Computed values

Within ωB97M-V//ωB97X-D3(BJ), gaseous CoCp(CO)(CNMe) (name: carbonyl(cyclopentadienyl)(methyl isocyanide)cobalt) (remark: not checked against measurements; the double hybrid and the other functionals disagree; spin-contaminated) is found to have an adiabatic electron affinity of 0.20 eV.

gaseous CoCp(PMe3) (name: (cyclopentadienyl)(trimethylphosphine)cobalt) was studied in ωB97M-V//ωB97X-D3(BJ) (remark: not checked against measurements; more diffuse functions might bind the anion more; the ion is at best metastable; a dipole-bound anion wouldn't show in this basis), where its adiabatic electron affinity equals -0.24 eV.

gaseous MoCp(CO) (name: carbonyl(cyclopentadienyl)molybdenum) was studied in B2GP-PLYP-D3(BJ)//ωB97X-D3(BJ) (remark: this method's mean absolute error is over its lab check's limit; a ground state's spin is unsure; spin-contaminated; this method's vertical and adiabatic electronic energies are in an impossible order, so at least one is poor), where its adiabatic electron affinity equals 0.64 eV.

gaseous ScCpH (name: (cyclopentadienyl)hydridoscandium) was studied in ωB97M-V//ωB97X-D3(BJ) (remark: not checked against measurements; a ground state's spin is unsure; spin-contaminated), where its adiabatic electron affinity equals 0.25 eV.